DFT results

When MnCo (Pm-3m, no. 221) is calculated with optB86b-vdW, the V/N is 11.3 Å^3/atom. We ran GGA-PBE on double perovskite Sr2AlSbO6 (at 20 GPa) and found that its V/N is 11.0 Å^3/atom.